With RPBE//rev-vdW-DF2, we obtain for CH₃OH* dissociation to CH₃O* + H* on PF₃/Ru(0001) with 2.9 PF₃ species/nm² (surface cell area 1.02 nm²) (remark: any barrier to entering the layer is left out) a transition-state energy referenced to the vapor-phase reactant of 0.85 eV.